MACE-MPA-0 (machine-learned potential) run on Mo3Ag (Pm-3n) finished: G_Hill = 63.97 GPa, aggregate Young's modulus Y (VRH) = 177.9 GPa, second-order elastic constant C11 = 412.8 GPa, second-order elastic constant C12 = 199.0 GPa, second-order elastic constant C44 = 44.78 GPa, Poisson's ratio (Voigt–Reuss–Hill average) = 0.390
PET-OMAD-S (machine-learned potential) run on antiperovskite Mg3NBi finished: G_Hill = 52.36 GPa, aggregate Young's modulus Y (VRH) = 127.7 GPa, second-order elastic constant C11 = 125.5 GPa, second-order elastic constant C12 = 50.91 GPa, second-order elastic constant C44 = 65.76 GPa, Poisson's ratio (Voigt–Reuss–Hill average) = 0.219
SevenNet-0 (machine-learned potential) run on Th2NSbO (P3m1, No. 156) finished: G_Hill = 38.28 GPa, aggregate Young's modulus Y (VRH) = 102.5 GPa, second-order elastic constant C11 = 145.9 GPa, second-order elastic constant C12 = 82.26 GPa, second-order elastic constant C13 = 82.21 GPa, second-order elastic constant C33 = 171.5 GPa
SevenNet-l3i5 (machine-learned potential) run on Ta2WAl3 (R-3m, No. 166) finished: G_Hill = 76.09 GPa, aggregate Young's modulus Y (VRH) = 198.8 GPa, second-order elastic constant C11 = 263.2 GPa, second-order elastic constant C12 = 129.0 GPa, second-order elastic constant C13 = 107.0 GPa, second-order elastic constant C33 = 331.1 GPa
SevenNet-l3i5 (machine-learned potential) run on LaCuGa (C2/m, No. 12) finished: G_Hill = 17.23 GPa, aggregate Young's modulus Y (VRH) = 46.24 GPa, Poisson's ratio (Voigt–Reuss–Hill average) = 0.342, longitudinal acoustic velocity (polycrystalline average) = 3.222 km s⁻¹, speed of sound (shear waves, polycrystal) = 1.579 km s⁻¹, ΘD (elastic) = 189.0 K
MACE-MPA-0 (machine-learned potential) run on Y2AgGe (Amm2, No. 38) finished: G_Hill = 28.43 GPa, aggregate Young's modulus Y (VRH) = 74.05 GPa, Poisson's ratio (Voigt–Reuss–Hill average) = 0.302, longitudinal acoustic velocity (polycrystalline average) = 4.054 km s⁻¹, speed of sound (shear waves, polycrystal) = 2.158 km s⁻¹, ΘD (elastic) = 247.6 K
DFT (r2SCAN) run on CaAuP (P63/mmc) finished: G_Hill = 39.07 GPa, aggregate Young's modulus Y (VRH) = 100.3 GPa, second-order elastic constant C11 = 171.4 GPa, second-order elastic constant C12 = 81.55 GPa, second-order elastic constant C13 = 35.92 GPa, second-order elastic constant C33 = 96.12 GPa
MACE-MPA-0 (machine-learned potential) run on CaCu2As2 (P-3m1) finished: G_Hill = 23.36 GPa, aggregate Young's modulus Y (VRH) = 62.32 GPa, second-order elastic constant C11 = 100.6 GPa, second-order elastic constant C12 = 39.70 GPa, second-order elastic constant C13 = 46.64 GPa, second-order elastic constant C33 = 95.24 GPa